| Compound | Case | Theory | Remark | Core-level Co 2p3/2 binding energy (from the Fermi level, calibrated to one measured line) [eV] |
|---|---|---|---|---|
| Co(0001)-(1×1)-H with H in all fcc hollows | surface Co atom (bonded to 3 H and 9 Co; level with the surface's top heavy atom; one of 16 alike) | r²SCAN ΔSCF on r²SCAN+rVV10 geometries | its calibration, in a metal, may not carry over; about the mean of a spin-split line | 778.36 |